Computed values

Within r2SCAN+rVV10, Pd2NbTe3 (P2_1/m, #11) is found to have a n(Pd 4d) per atom summed over filled states of 9.3, a palladium 4d band centre (filled states only, Fermi level at zero) of -3.24 eV, a n(Nb 4d) per atom summed over filled states of 4.2, a niobium 4d band centre (filled states only, Fermi level at zero) of -2.56 eV, a n(Te 5s) per atom summed over filled states of 1.8 and a tellurium 5s band centre (filled states only, Fermi level at zero) of -11.42 eV.
SnZn2La3 (P-3m1, #164) was studied in r²SCAN, where its n(La 5d) per atom summed over filled states equals 2.5, its lanthanum 5d band centre (filled states only, Fermi level at zero) equals -1.66 eV, its n(La 4f) per atom summed over filled states equals 0.2, its lanthanum 4f band centre (filled states only, Fermi level at zero) equals -1.07 eV, its n(Zn 3d) per atom summed over filled states equals 9.9 and its zinc 3d band centre (filled states only, Fermi level at zero) equals -7.19 eV.
Within r2SCAN+rVV10, C12H13N5O5 (P2_1, #4) is found to have a n(N 2p) per atom summed over filled states of 3.5 and an occupied N 2p band centre relative to the VBM of -5.35 eV.
Within r²SCAN, Pd2Sc2Y (P4/mbm, #127) is found to have a n(Y 4d) per atom summed over filled states of 2.2, an yttrium 4d band centre (filled states only, Fermi level at zero) of -1.83 eV, a n(Sc 3d) per atom summed over filled states of 1.7, a scandium 3d band centre (filled states only, Fermi level at zero) of -1.94 eV, a n(Pd 4d) per atom summed over filled states of 9.3 and a palladium 4d band centre (filled states only, Fermi level at zero) of -3.65 eV.